When Cu on Zn's site next to In on Zn's site in wurtzite ZnO [P63mc] (charge +1, spin 1/2, about C1 symmetry, nucleus: O with 4 Zn at 1.96 to 1.97 Å, 5.03 Å from the atom with the most spin) is calculated with DD-PBE0 on HSE06 geometries, the ¹⁷O isotropic hyperfine coupling constant is -1.23 MHz, the ¹⁷O dipolar hyperfine coupling T (A∥ = a_iso + 2T) is -0.56 MHz, the C_Q(¹⁷O) is -0.42 MHz and the integrated spin magnetization in the atom's Voronoi volume is 0.003 electrons. We ran r2SCAN on HSE06 geometries on Si on Hf's site next to Sr on Hf's site in HfZrO4 [Pc] (polar orthorhombic phase, Hf and Zr in alternate (001) planes, charge -1, spin 1/2, about C1 symmetry, nucleus: O with 1 Si at 1.68 Å, 1 Zr at 2.25 Å and 1 Sr at 2.62 Å, 2.07 Å from the atom with the most spin) (remark: this charge is never the stable one; in a test radical the isotropic part was over 25% off the all-electron value) and found that its ¹⁷O isotropic hyperfine coupling constant is -101 MHz and its ¹⁷O dipolar hyperfine coupling T (A∥ = a_iso + 2T) is -57.7 MHz. When N on O's site next to a vacancy of Al in theta-Al2O3 [C2/m] (charge -2, spin 1, on the Al site with 4 O at a mean 1.77 Å and the O site with 3 Al at a mean 1.83 Å, about Cs symmetry, nucleus: O with 4 Al at 1.81 to 2.09 Å, 2.44 Å from the atom with the most spin) is calculated with r2SCAN on HSE06 geometries (remark: in a test radical the isotropic part was over 25% off the all-electron value), the ¹⁷O isotropic hyperfine coupling constant is -25.2 MHz and the ¹⁷O dipolar hyperfine coupling T (A∥ = a_iso + 2T) is -6.66 MHz. When a pair made of a vacant yttrium site and a nitrogen substitutional on oxygen (Va_Y–N_O) in cubic yttrium sesquioxide [Ia-3, #206] (charge +1, spin 1/2, on the Y site with 6 O at a mean 2.28 Å, about C1 symmetry, nucleus: O with 1 N at 1.36 Å and 3 Y at 2.43 to 2.74 Å, 1.36 Å from the atom with the most spin, mean of 2 alike) is calculated with DD-PBE0 on HSE06 geometries, the ¹⁷O isotropic hyperfine coupling constant is -17.1 MHz, the ¹⁷O dipolar hyperfine coupling T (A∥ = a_iso + 2T) is -26.5 MHz, the C_Q(¹⁷O) is -11.7 MHz and the integrated spin magnetization in the atom's Voronoi volume is 0.146 electrons. We ran r2SCAN on HSE06 geometries on a pair made of a tungsten substitutional on hafnium and a silicon substitutional on hafnium (W_Hf–Si_Hf) in monoclinic hafnium(IV) oxide (charge 0, spin 1, about C1 symmetry, nucleus: O with 1 W at 2.03 Å and 2 Hf at 2.05 to 2.14 Å, 2.03 Å from the atom with the most spin) (remark: in a test radical the isotropic part was over 25% off the all-electron value) and found that its ¹⁷O isotropic hyperfine coupling constant is -4.84 MHz and its ¹⁷O dipolar hyperfine coupling T (A∥ = a_iso + 2T) is -2.42 MHz. We ran r2SCAN on HSE06 geometries on a pair made of a tantalum substitutional on zirconium and a scandium substitutional on zirconium (Ta_Zr–Sc_Zr) in monoclinic zirconium(IV) oxide (charge -1, spin 1/2, about C1 symmetry, nucleus: O with 3 Zr at 2.15 to 2.27 Å and 1 Ta at 2.16 Å, 2.16 Å from the atom with the most spin) (remark: in a test radical the isotropic part was over 25% off the all-electron value) and found that its ¹⁷O isotropic hyperfine coupling constant is -2.60 MHz and its ¹⁷O dipolar hyperfine coupling T (A∥ = a_iso + 2T) is -3.49 MHz. When a palladium substitutional on gallium (Pd_Ga) in monoclinic gallium sesquioxide (charge -1, spin 1, on the Ga site with 6 O at a mean 2.00 Å, about Cs symmetry, nucleus: O with 2 Ga at 1.80 to 1.89 Å and 1 Pd at 2.16 Å, 2.16 Å from the atom with the most spin, mean of 2 alike) is calculated with r2SCAN on HSE06 geometries (remark: in a test radical the isotropic part was over 25% off the all-electron value), the ¹⁷O isotropic hyperfine coupling constant is -38.4 MHz and the ¹⁷O dipolar hyperfine coupling T (A∥ = a_iso + 2T) is -9.41 MHz. We ran DFT-HSE06 on a silver substitutional on germanium (Ag_Ge) in tetragonal germanium(IV) oxide (charge 0, spin 1/2, about D2h symmetry, nucleus: O with 3 Ge at 1.86 to 1.89 Å, 4.38 Å from the atom with the most spin, mean of 2 alike) and found that its ¹⁷O isotropic hyperfine coupling constant is -13.4 MHz, its ¹⁷O dipolar hyperfine coupling T (A∥ = a_iso + 2T) is -4.04 MHz, its C_Q(¹⁷O) is 7.87 MHz, its quadrupole asymmetry parameter is 0.10, its integrated spin magnetization in the atom's Voronoi volume is 0.022 electrons and its net s-electron spin within the atom's projector augmented-wave sphere is 0.002 electrons. When a pair made of a lithium substitutional on magnesium and a boron substitutional on magnesium (Li_Mg–B_Mg) in MgO (magnesium monoxide) [Fm-3m, #225] (charge +1, spin 1/2, about Cs symmetry, nucleus: O with 5 Mg at 2.01 to 2.06 Å, 3.07 Å from the atom with the most spin, mean of 2 alike) is calculated with PBEsol on HSE06 geometries (remark: HSE06, which gave the structure, may spread the hole too far), the ¹⁷O isotropic hyperfine coupling constant is -2.60 MHz, the ¹⁷O dipolar hyperfine coupling T (A∥ = a_iso + 2T) is -9.94 MHz, the C_Q(¹⁷O) is 0.96 MHz and the integrated spin magnetization in the atom's Voronoi volume is 0.065 electrons. When Ge on Si's site next to interstitial Na in alpha-quartz SiO2 [P3221] (charge 0, spin 1/2, about C1 symmetry, nucleus: O with 1 Si at 1.60 Å, 1 Ge at 1.84 Å and 1 Na at 2.34 Å, 1.84 Å from the atom with the most spin) is calculated with r2SCAN on HSE06 geometries (remark: this charge is never the stable one; in a test radical the isotropic part was over 25% off the all-electron value), the ¹⁷O isotropic hyperfine coupling constant is -21.5 MHz and the ¹⁷O dipolar hyperfine coupling T (A∥ = a_iso + 2T) is -4.37 MHz.